Relaxed structures from a DFT study of interstitial H next to interstitial H in La2O3 (P-3m1)

They can include metastable forms, forms that only their symmetry keeps from distorting, and reference structures, such as a clean host or a free molecule. Many lattices were held, and may come from another functional. Learned potentials proposed many of the starting structures, and made any amorphous part.

A supercell with the defect (2 H, 28 La and 42 O atoms), relaxed in r2SCAN:
72
Lattice="9.8381 -3.408 0 1.9676 -10.224 -6.127 -1.9676 10.224 -6.127" pbc="T T T"
La -0.012 2.265 -10.76
La 7.868 -4.546 -10.738
La 1.964 -1.156 -10.749
La 5.911 -1.144 -10.743
O 9.835 -5.682 -10.074
O 3.94 -2.279 -10.096
O 7.875 -2.275 -10.076
O 1.966 1.08 -10.104
O 5.909 1.123 -10.087
H 2.279 3.589 -9.286
H 1.655 3.227 -9.095
O 5.902 -7.953 -8.3
O 9.838 -7.954 -8.284
O 3.933 -4.55 -8.297
O 7.868 -4.547 -8.275
O 1.97 -1.149 -8.296
O 5.908 -1.145 -8.288
O 3.983 2.246 -8.277
O -0.015 2.264 -8.296
O 7.864 2.286 -8.294
La 7.866 -9.089 -7.639
La 1.968 -5.683 -7.633
La 5.898 -5.686 -7.629
La 9.841 -5.679 -7.632
La 3.937 -2.28 -7.636
La 7.878 -2.273 -7.633
La 1.982 1.116 -7.641
La 5.917 1.126 -7.63
La -0.008 4.568 -7.641
La 3.946 4.551 -7.621
O 9.84 -10.256 -6.132
O 5.925 -10.208 -6.131
O 3.927 -6.824 -6.127
O 7.851 -6.832 -6.121
O 1.984 -3.4 -6.126
O 5.875 -3.413 -6.114
O 0.027 0.006 -6.14
O 3.918 -0.007 -6.128
O 7.889 0.017 -6.132
O 1.975 3.416 -6.127
O 5.899 3.441 -6.122
O -0.022 6.8 -6.123
O 3.956 6.808 -6.124
La 5.91 -7.976 -4.613
La 9.822 -7.941 -4.624
La 3.92 -4.523 -4.613
La 7.862 -4.542 -4.621
La 1.965 -1.127 -4.618
La 5.899 -1.137 -4.622
La 0.004 2.278 -4.625
La 3.933 2.276 -4.62
La 7.874 2.273 -4.615
La 1.968 5.673 -4.618
O 1.919 -5.654 -3.978
O 5.916 -5.671 -3.958
O 9.833 -5.67 -3.966
O 3.932 -2.259 -3.958
O 7.872 -2.268 -3.978
O 1.969 1.143 -3.957
O 5.902 1.138 -3.97
O 0 4.545 -3.953
O 3.933 4.544 -3.952
O 3.936 -4.488 -2.15
O 7.865 -4.541 -2.178
O 1.962 -1.129 -2.158
O 5.905 -1.134 -2.181
O 0.001 2.273 -2.175
La 9.829 -5.672 -1.511
La 3.938 -2.252 -1.505
La 7.872 -2.27 -1.515
La 1.966 1.143 -1.509
O 9.816 -3.4 -0.003

A supercell with the defect (2 H, 28 La and 42 O atoms), relaxed in HSE06:
72
Lattice="9.8381 -3.408 0 1.9676 -10.224 -6.127 -1.9676 10.224 -6.127" pbc="T T T"
La -0.013 2.264 -10.753
La 7.867 -4.546 -10.73
La 1.963 -1.157 -10.738
La 5.911 -1.145 -10.734
O 9.833 -5.682 -10.07
O 3.938 -2.28 -10.095
O 7.873 -2.275 -10.072
O 1.965 1.078 -10.102
O 5.909 1.122 -10.085
H 2.278 3.59 -9.285
H 1.653 3.226 -9.095
O 5.9 -7.953 -8.303
O 9.836 -7.954 -8.284
O 3.931 -4.551 -8.299
O 7.867 -4.547 -8.275
O 1.969 -1.151 -8.298
O 5.907 -1.144 -8.289
O 3.98 2.246 -8.279
O -0.013 2.265 -8.299
O 7.861 2.286 -8.296
La 7.863 -9.089 -7.649
La 1.968 -5.685 -7.643
La 5.896 -5.686 -7.637
La 9.84 -5.679 -7.641
La 3.936 -2.282 -7.644
La 7.88 -2.272 -7.643
La 1.981 1.113 -7.649
La 5.915 1.126 -7.641
La -0.011 4.57 -7.648
La 3.945 4.552 -7.628
O 9.839 -10.262 -6.131
O 5.927 -10.207 -6.133
O 3.922 -6.829 -6.131
O 7.847 -6.834 -6.12
O 1.987 -3.401 -6.125
O 5.87 -3.413 -6.112
O 0.03 0.006 -6.141
O 3.913 -0.008 -6.129
O 7.89 0.019 -6.134
O 1.977 3.419 -6.123
O 5.899 3.447 -6.123
O -0.028 6.799 -6.121
O 3.961 6.807 -6.123
La 5.91 -7.978 -4.606
La 9.822 -7.942 -4.613
La 3.918 -4.521 -4.605
La 7.858 -4.544 -4.611
La 1.963 -1.126 -4.61
La 5.897 -1.137 -4.613
La 0.003 2.278 -4.617
La 3.931 2.277 -4.611
La 7.874 2.273 -4.606
La 1.968 5.672 -4.609
O 1.919 -5.655 -3.974
O 5.911 -5.674 -3.956
O 9.83 -5.671 -3.966
O 3.929 -2.257 -3.956
O 7.87 -2.269 -3.979
O 1.967 1.143 -3.955
O 5.9 1.139 -3.971
O -0.001 4.545 -3.951
O 3.932 4.544 -3.948
O 3.933 -4.486 -2.151
O 7.863 -4.54 -2.183
O 1.96 -1.129 -2.158
O 5.903 -1.133 -2.184
O -0.001 2.273 -2.179
La 9.826 -5.671 -1.52
La 3.936 -2.251 -1.516
La 7.87 -2.269 -1.524
La 1.964 1.145 -1.518
O 9.81 -3.398 -0.003

A supercell with the defect (2 H, 28 La and 42 O atoms), relaxed in PBEsol:
72
Lattice="9.8381 -3.408 0 1.9676 -10.224 -6.127 -1.9676 10.224 -6.127" pbc="T T T"
La -0.011 2.266 -10.753
La 7.866 -4.546 -10.732
La 1.963 -1.161 -10.739
La 5.912 -1.146 -10.735
O 9.833 -5.682 -10.066
O 3.939 -2.28 -10.09
O 7.876 -2.276 -10.067
O 1.966 1.076 -10.098
O 5.908 1.12 -10.081
H 2.29 3.596 -9.29
H 1.641 3.22 -9.091
O 5.9 -7.953 -8.307
O 9.837 -7.954 -8.287
O 3.931 -4.552 -8.302
O 7.866 -4.547 -8.278
O 1.969 -1.152 -8.303
O 5.908 -1.147 -8.292
O 3.983 2.245 -8.285
O -0.012 2.266 -8.303
O 7.861 2.288 -8.301
La 1.983 1.115 -7.65
La 7.862 -9.089 -7.647
La 1.967 -5.685 -7.641
La 5.896 -5.686 -7.635
La 9.841 -5.678 -7.64
La 3.936 -2.282 -7.641
La 7.881 -2.272 -7.642
La 5.918 1.124 -7.64
La 3.942 4.55 -7.628
La -0.009 4.57 -7.649
O 9.842 -10.266 -6.131
O 5.928 -10.207 -6.136
O 3.92 -6.83 -6.131
O 7.844 -6.836 -6.117
O 1.987 -3.399 -6.125
O 5.866 -3.416 -6.11
O 0.032 0.008 -6.144
O 3.912 -0.008 -6.13
O 7.892 0.021 -6.136
O 1.98 3.422 -6.123
O 5.895 3.449 -6.123
O -0.03 6.799 -6.119
O 3.962 6.806 -6.121
La 5.907 -7.978 -4.605
La 9.819 -7.94 -4.615
La 3.916 -4.523 -4.604
La 7.856 -4.543 -4.612
La 1.963 -1.125 -4.613
La 5.896 -1.137 -4.614
La 0.002 2.278 -4.619
La 3.932 2.277 -4.613
La 7.874 2.273 -4.607
La 1.968 5.671 -4.609
O 1.916 -5.653 -3.97
O 5.911 -5.674 -3.951
O 9.829 -5.669 -3.963
O 3.929 -2.256 -3.952
O 7.871 -2.268 -3.976
O 1.967 1.144 -3.952
O 5.9 1.138 -3.966
O -0.001 4.545 -3.947
O 3.932 4.544 -3.942
O 3.933 -4.484 -2.157
O 7.861 -4.541 -2.187
O 1.959 -1.128 -2.164
O 5.904 -1.134 -2.188
O -0.001 2.272 -2.184
La 9.825 -5.67 -1.519
La 7.871 -2.27 -1.522
La 3.936 -2.247 -1.515
La 1.963 1.145 -1.518
O 9.807 -3.398 -0.006

A supercell with the defect (2 H, 28 La and 42 O atoms), relaxed in RPBE:
72
Lattice="9.8381 -3.408 0 1.9676 -10.224 -6.127 -1.9676 10.224 -6.127" pbc="T T T"
La 1.964 -1.159 -10.75
La -0.012 2.264 -10.761
La 7.869 -4.547 -10.739
La 5.912 -1.145 -10.744
O 9.835 -5.683 -10.074
O 3.941 -2.279 -10.099
O 7.875 -2.276 -10.076
O 1.967 1.077 -10.108
O 5.91 1.121 -10.089
H 2.281 3.59 -9.286
H 1.654 3.226 -9.095
O 5.902 -7.953 -8.298
O 9.839 -7.955 -8.28
O 3.933 -4.551 -8.295
O 7.868 -4.548 -8.27
O 1.971 -1.151 -8.294
O 5.908 -1.145 -8.285
O 3.985 2.246 -8.274
O -0.015 2.263 -8.291
O 7.864 2.287 -8.292
La 7.866 -9.089 -7.638
La 1.969 -5.684 -7.632
La 5.897 -5.686 -7.626
La 9.842 -5.68 -7.631
La 3.937 -2.281 -7.634
La 7.878 -2.274 -7.63
La 1.983 1.114 -7.639
La 5.919 1.125 -7.629
La -0.009 4.569 -7.639
La 3.947 4.552 -7.62
O 9.84 -10.261 -6.132
O 5.927 -10.209 -6.133
O 3.926 -6.826 -6.13
O 7.851 -6.835 -6.12
O 1.986 -3.401 -6.126
O 5.873 -3.412 -6.114
O 0.03 0.005 -6.139
O 3.916 -0.007 -6.128
O 7.89 0.02 -6.133
O 1.977 3.418 -6.124
O 5.9 3.444 -6.123
O -0.024 6.801 -6.122
O 3.96 6.808 -6.124
La 5.912 -7.977 -4.615
La 9.822 -7.941 -4.626
La 3.92 -4.522 -4.615
La 7.863 -4.542 -4.624
La 1.965 -1.126 -4.62
La 5.899 -1.136 -4.623
La 0.005 2.279 -4.628
La 3.933 2.276 -4.622
La 7.875 2.273 -4.616
La 1.969 5.672 -4.62
O 1.918 -5.654 -3.981
O 5.918 -5.671 -3.964
O 9.833 -5.67 -3.97
O 3.932 -2.257 -3.96
O 7.873 -2.267 -3.984
O 1.969 1.144 -3.959
O 5.902 1.139 -3.974
O 0.001 4.546 -3.955
O 3.934 4.544 -3.952
O 7.866 -4.54 -2.178
O 1.962 -1.128 -2.155
O 5.906 -1.134 -2.18
O 0.001 2.273 -2.174
O 3.936 -4.485 -2.147
La 9.829 -5.671 -1.51
La 7.872 -2.269 -1.515
La 3.938 -2.249 -1.504
La 1.966 1.144 -1.507
O 9.813 -3.4 -0.003
